Simulation summary

When missing O atom with F added, near the boundary of amorphous HfO₂ on amorphous Al₂O₃ (d_int = 5.5 Å (in a-HfO₂, from interface #1)) is calculated with HSE06 (remark: one site in one model; includes a wider rearrangement of the stack; not checked against measurements), the binding energy of F relative to interstitial F at 5.2 Å into the amorphous HfO₂, positive for bound, EF at the a-HfO₂ CBM is -1.23 eV.